DFT results

* Be3ZnTe3S (space group Ima2): DFT (LDA) (remark: doubtful: it includes the strain energy of another functional's geometry) formation energy -0.48 eV/atom
* Pt5Cu2Ni (space group R-3m): DFT (r2SCAN) (remark: doubtful: it includes the strain energy of another functional's geometry) formation energy -0.03 eV/atom
* 5H-BaVO3: OFR2 (remark: doubtful: it includes the strain energy of another functional's geometry) formation energy -2.86 eV/atom
* W3VSe3Te5 (space group P3m1): r2SCAN+rVV10 formation energy -0.32 eV/atom
* Co3Ge (space group P63/mmc): vdW-DF-cx (remark: doubtful: it includes the strain energy of another functional's geometry) formation energy -0.09 eV/atom
* Y2Sn (space group P4/nmm): DFT (r2SCAN) formation energy -0.74 eV/atom
* WZrSe4 (space group Cmm2): r2SCAN+rVV10 formation energy -0.89 eV/atom
* InB3P4 (space group P-4m2): MACE-MPA-0 (machine-learned potential) formation energy -0.16 eV/atom
* CuAlSiTe4 (space group I-4): DFT (r2SCAN) formation energy -0.28 eV/atom
* ZnRhH6 (space group R-3): AM05 (remark: doubtful: it includes the strain energy of another functional's geometry) formation energy 0.24 eV/atom
* Ta3TiC2Ge2 (space group P3m1): optB86b-vdW (remark: doubtful: it includes the strain energy of another functional's geometry) formation energy -0.64 eV/atom
* AgSn2Se3 (space group Immm): DFT (r2SCAN) formation energy -0.35 eV/atom